When Cu at the Σ9 (221)[1-10] symmetric tilt grain boundary in fcc Ir (1.13 solute atoms per nm²) is calculated with RPBE (remark: the same calculation in r2SCAN missed its lab check), the minimum segregation energy over all sites, relative to the most stable bulk Ir site (negative if bound) is -0.21 eV.